DFT results

[HSE] tetragonal Y2Sc3In2N7 [I4mm, No. 107], C on the N site (next to 1 In and 5 Sc), with 7.14% carbon (remark: doubtful: the moment doesn't fit the electron count, so bands are partly filled on this k-mesh): calculated largest energy gap near the Fermi level = 0.220 eV, calculated HOMO-LUMO energy gap ΔEHL = 0.000 eV, total spin moment ms of the cell = 0.555 Bohr magnetons, maximum spin magnetic moment on a single atom = 0.169 Bohr magnetons
[HSE] orthorhombic GaAlPAs [Pmm2, No. 25], Cd on the Al site, sublattice concentration 1/8: calculated largest energy gap near the Fermi level = 1.707 eV, calculated HOMO-LUMO energy gap ΔEHL = 0.000 eV